Simulation summary

Formula & Space group & Method & Formation energy per atom [eV atom⁻¹] \\
\hline
V$_2$MoS$_6$ & P4$_2$/mnm & DFT-PBEsol & -0.8 \\
HfTiTaN3 & P3m1 & DFT-PBE & -1.5 \\